Simulation summary

We ran r2SCAN meta-GGA on a neutral hydrogen interstitial defect (H(i)) in Y3Ir2In4 (No. 174) (27-atom supercell) and found that its largest shift of a host atom is 0.094 Å.
When neutral interstitial actinium (Ac(i)) in LiAcSbH (No. 156) (32-atom supercell) is calculated with r2SCAN meta-GGA, the largest shift of a host atom is 1.154 Å.
We ran r2SCAN meta-GGA on a neutral hydrogen interstitial defect (H(i)) in hexagonal La2O3 (No. 164) (30-atom supercell) and found that its largest shift of a host atom is 0.198 Å.
We ran r2SCAN meta-GGA on neutral interstitial iron (Fe(i)) in Sr2Fe2OSe2F2 (No. 139) (36-atom supercell) and found that its largest shift of a host atom is 1.126 Å.
We ran r2SCAN meta-GGA on neutral interstitial tellurium (Te(i)) in AgAl2Te4 (No. 111) (28-atom supercell) and found that its largest shift of a host atom is 3.882 Å.
We ran r2SCAN meta-GGA on a neutral O interstitial in MgAu4CuAl2 (R-3m) (32-atom cell) and found that its largest shift of a host atom is 0.775 Å.
We ran r2SCAN meta-GGA on a neutral Cu interstitial in Ba2ZrGeO6 (Fm-3m) (40-atom cell) and found that its largest shift of a host atom is 0.387 Å.
We ran r2SCAN meta-GGA on neutral interstitial selenium (Se(i)) in Cu2ZnAlSe4 (No. 121) (32-atom supercell) and found that its largest shift of a host atom is 0.998 Å.
When neutral interstitial rubidium (Rb(i)) in RbTe (No. 55) (32-atom supercell) is calculated with DFT (PBEsol) (remark: doubtful: the cell, or its vacuum, may be too small for this result), the largest shift of a host atom is 2.590 Å.
When a neutral boron interstitial defect (B(i)) in Cu9Zn2Ge (No. 123) (48-atom supercell) is calculated with r2SCAN meta-GGA, the largest shift of a host atom is 0.206 Å.
We ran r2SCAN meta-GGA on a neutral H interstitial in La6Rh2CoPt (R3) (30-atom cell) and found that its largest shift of a host atom is 0.133 Å.
When a neutral Ge vacancy (site 1 of 2) in GeSiC3 (Cm) (50-atom cell) is calculated with r2SCAN meta-GGA, the largest shift of a host atom is 0.325 Å.
When neutral interstitial sulfur (S(i)) in CaGaAlS4 (No. 63) (56-atom supercell) is calculated with DFT (PBEsol), the largest shift of a host atom is 0.927 Å.
When a neutral B interstitial in MgCu9In2 (C2/m) (36-atom cell) is calculated with r2SCAN meta-GGA, the largest shift of a host atom is 0.534 Å.
We ran r2SCAN meta-GGA on a neutral hydrogen interstitial defect (H(i)) in Zr6Ti12O (No. 166) (38-atom supercell) and found that its largest shift of a host atom is 0.036 Å.
We ran r2SCAN meta-GGA on neutral interstitial strontium (Sr(i)) in Sr2Ga2Ge (No. 12) (30-atom supercell) and found that its largest shift of a host atom is 0.679 Å.